ordered KSbTe₀.₅S₁.₅ (space group No. 1)
functional: r²SCAN+rVV10
minimum antimony–sulfur bond distance d_min: 2.42 angstrom
minimum antimony–tellurium bond distance d_min: 2.82 angstrom
minimum potassium–sulfur bond distance d_min: 3.10 angstrom

Cd₂BaK₂Te₄ (space group No. 12)
functional: r²SCAN+rVV10
minimum cadmium–tellurium bond distance d_min: 2.77 angstrom
minimum barium–tellurium bond distance d_min: 3.41 angstrom
minimum potassium–tellurium bond distance d_min: 3.61 angstrom

Co₂CaGeN (space group No. 63)
functional: r2SCAN
minimum cobalt–nitrogen bond distance d_min: 1.74 angstrom
minimum cobalt–germanium bond distance d_min: 2.39 angstrom
minimum calcium–nitrogen bond distance d_min: 2.56 angstrom

NpGaCs₂Cl₆ (space group No. 225)
functional: r²SCAN+rVV10
minimum neptunium–chlorine bond distance d_min: 2.71 angstrom
minimum gallium–chlorine bond distance d_min: 2.85 angstrom
minimum cesium–chlorine bond distance d_min: 3.93 angstrom

SrTlCl₃ (space group No. 63)
functional: r²SCAN+rVV10
minimum strontium–chlorine bond distance d_min: 2.84 angstrom
minimum thallium–chlorine bond distance d_min: 3.12 angstrom

MgPd2Pt4 (space group C2/m)
functional: r2SCAN
minimum magnesium–palladium bond distance d_min: 2.74 angstrom
dNN(Pt–Pt): 2.75 angstrom

PbSe₂ (space group No. 58)
functional: r²SCAN+rVV10
dNN(Se–Se): 2.37 angstrom
minimum lead–selenium bond distance d_min: 3.04 angstrom

perfluoropentacene (C₂₂F₁₄)
functional: r²SCAN+rVV10
minimum carbon–fluorine bond distance d_min: 1.32 angstrom
dNN(C–C): 1.36 angstrom

AgPbC₂O₆ (space group No. 15)
functional: r2SCAN
minimum carbon–oxygen bond distance d_min: 1.28 angstrom
minimum silver–oxygen bond distance d_min: 2.20 angstrom
minimum lead–oxygen bond distance d_min: 2.43 angstrom

BaPuF5 (space group P4/mmm)
functional: r2SCAN
minimum plutonium–fluorine bond distance d_min: 2.39 angstrom
minimum barium–fluorine bond distance d_min: 2.82 angstrom
dNN(F–F): 2.82 angstrom

LiMg2ReN4 (space group Pmn21)
functional: r2SCAN
minimum rhenium–nitrogen bond distance d_min: 1.80 angstrom
minimum magnesium–nitrogen bond distance d_min: 2.05 angstrom
minimum lithium–nitrogen bond distance d_min: 2.09 angstrom

InNa₃F₆ (space group No. 148)
functional: r2SCAN
minimum indium–fluorine bond distance d_min: 2.08 angstrom
minimum sodium–fluorine bond distance d_min: 2.23 angstrom

K₂SiCl₆ (space group No. 225)
functional: r²SCAN+rVV10
minimum silicon–chlorine bond distance d_min: 2.22 angstrom
minimum potassium–chlorine bond distance d_min: 3.37 angstrom

VAu3Al (space group P-1)
functional: r2SCAN
dNN(V–V): 2.61 angstrom
minimum gold–aluminum bond distance d_min: 2.67 angstrom

WRhYb₂O₆ (space group No. 12)
functional: r²SCAN+U
minimum tungsten–oxygen bond distance d_min: 1.87 angstrom
minimum rhodium–oxygen bond distance d_min: 2.07 angstrom
minimum ytterbium–oxygen bond distance d_min: 2.20 angstrom

RuHf₂Si₂ (space group No. 127)
functional: r2SCAN
dNN(Si–Si): 2.41 angstrom
minimum ruthenium–silicon bond distance d_min: 2.44 angstrom
minimum hafnium–silicon bond distance d_min: 2.66 angstrom

Al₄In₂Y₃ (space group No. 12)
functional: r2SCAN
dNN(Al–Al): 2.60 angstrom
minimum indium–aluminum bond distance d_min: 2.71 angstrom
minimum yttrium–aluminum bond distance d_min: 3.13 angstrom

InCo₄O₈ (space group No. 8)
functional: r²SCAN+U
minimum cobalt–oxygen bond distance d_min: 1.85 angstrom
minimum indium–oxygen bond distance d_min: 2.00 angstrom

PuRb₃F₆ (space group No. 5)
functional: r2SCAN
minimum plutonium–fluorine bond distance d_min: 2.27 angstrom
minimum rubidium–fluorine bond distance d_min: 2.72 angstrom

AgPd₄Mg (space group No. 65)
functional: r2SCAN
minimum magnesium–palladium bond distance d_min: 2.78 angstrom
minimum palladium–silver bond distance d_min: 2.78 angstrom
dNN(Pd–Pd): 2.78 angstrom

Pu₂Ba₃NaO₉ (space group No. 1)
functional: r²SCAN+U
minimum plutonium–oxygen bond distance d_min: 1.97 angstrom
minimum sodium–oxygen bond distance d_min: 2.31 angstrom
minimum barium–oxygen bond distance d_min: 2.70 angstrom

Rh₈Y₃Sb₄ (space group No. 225)
functional: r2SCAN
minimum rhodium–antimony bond distance d_min: 2.64 angstrom
minimum yttrium–antimony bond distance d_min: 2.93 angstrom

C9H16N2O7S (space group P21)
functional: r²SCAN+rVV10
minimum hydrogen–oxygen bond distance d_min: 0.98 angstrom
minimum hydrogen–nitrogen bond distance d_min: 1.03 angstrom
minimum carbon–hydrogen bond distance d_min: 1.09 angstrom
minimum carbon–oxygen bond distance d_min: 1.21 angstrom
dNN(C–C): 1.35 angstrom
minimum carbon–nitrogen bond distance d_min: 1.37 angstrom

Zr₂MnSe₄ (space group No. 12)
functional: r2SCAN
minimum manganese–selenium bond distance d_min: 2.64 angstrom
minimum zirconium–selenium bond distance d_min: 2.70 angstrom

Al₁₆Pt₉Ca₂ (space group No. 71)
functional: r2SCAN
minimum platinum–aluminum bond distance d_min: 2.48 angstrom
minimum calcium–platinum bond distance d_min: 3.29 angstrom

Pt₂Rh₂Zr₇ (space group No. 44)
functional: r2SCAN
minimum zirconium–rhodium bond distance d_min: 2.59 angstrom
minimum zirconium–platinum bond distance d_min: 2.72 angstrom

BiSn2Te3 (space group Immm)
functional: r²SCAN+rVV10
minimum tin–tellurium bond distance d_min: 3.17 angstrom
minimum bismuth–tellurium bond distance d_min: 3.18 angstrom

AgCu₅ (space group No. 65)
functional: r2SCAN
dNN(Cu–Cu): 2.51 angstrom
minimum copper–silver bond distance d_min: 2.61 angstrom

Mn₁₂Tm (space group No. 119)
functional: r2SCAN
dNN(Mn–Mn): 2.50 angstrom
minimum thulium–manganese bond distance d_min: 3.11 angstrom

NaCsAsH (space group No. 156)
functional: r²SCAN+rVV10
minimum arsenic–hydrogen bond distance d_min: 1.54 angstrom
minimum sodium–arsenic bond distance d_min: 3.00 angstrom
minimum cesium–hydrogen bond distance d_min: 3.14 angstrom

ordered SrNi₂Sn₀.₅Si₀.₅ (space group No. 164)
functional: r2SCAN
minimum nickel–silicon bond distance d_min: 2.44 angstrom
minimum nickel–tin bond distance d_min: 2.45 angstrom
minimum strontium–nickel bond distance d_min: 2.88 angstrom

Ag₂CsF₆ (space group No. 148)
functional: r2SCAN
minimum silver–fluorine bond distance d_min: 1.94 angstrom
minimum cesium–fluorine bond distance d_min: 3.12 angstrom